First-principles data

HI adsorbed on Mo(110) already carrying 10.7 O adatoms per square nanometre, surface cell area 1.12 nm² by RPBE//rev-vdW-DF2 (remark: the same calculation in rev-vdW-DF2 missed its lab check on clean surfaces; an adsorbed state may be short-lived; the layer has a lower arrangement that the search missed) → shift in adsorption energy vs. the clean surface (positive if weaker) 0.08 eV
Ru(C6H6)(chd) adsorbed on Ru(10-15) precovered with 11.8 H per nm², 1.69 nm² cell, chd: 1,3-cyclohexadiene by r2SCAN+rVV10//rev-vdW-DF2 (remark: the same calculation in rev-vdW-DF2 missed its lab check on clean surfaces; an adsorbed state may be short-lived) → shift in adsorption energy vs. the clean surface (positive if weaker) 1.53 eV
HI adsorbed on Rh(111) precovered with 6.0 I per nm², 1.01 nm² cell by rev-vdW-DF2 (remark: this method missed its lab check on clean surfaces; an adsorbed state may be short-lived) → shift in adsorption energy vs. the clean surface (positive if weaker) 0.19 eV